monoclinic ZrO₂, copper replacing zirconium (Cu_{Zr}), charge +1, spin 1, about C1 symmetry, nucleus: Zr with 7 O at 2.04 to 2.36 Å, 2.36 Å from the atom with the most spin
functional: PBEsol on HSE06 geometries
remark: hardly checked against measurements for such a metal; a lower, rearranged state exists; the isotropic part lacks core polarization
axial ⁹¹Zr hyperfine coupling b (A∥ = a + 2b): -0.26 MHz